DFT results

When NiCuAl2 (P2/m) (-1% biaxial strain in the (001) plane) is calculated with DFT (r2SCAN), the density of states N(E) averaged over approximately EF ± 0.2 eV is 0.334 states/eV per atom and the average Fermi velocity is 7.177 10⁵ m/s.